Simulation summary

* cyclo[CH(O)CHCHCHCH] adsorbed on Ru(10-15): rev-vdW-DF2 (remark: this method missed its lab check) formation energy taking H$_2$O(g), CH$_4$(g) and H$_2$(g) as reference states 4.00 eV
* an interstitial H2 molecule in amorphous InGaZnO4, mean over sites beside voids, Fermi level at the conduction band minimum, against H2 gas: DFT (r2SCAN) (remark: a learned potential made the glass; not checked against measurements) defect formation energy (DFE) for q = 0, H$_2$ in molecular form 0.09 eV
* SiHF/Mo(110): RPBE//rev-vdW-DF2 (remark: the same calculation in rev-vdW-DF2 missed its lab check) formation energy taking HF(g), SiH$_4$(g) and H$_2$(g) as reference states -2.41 eV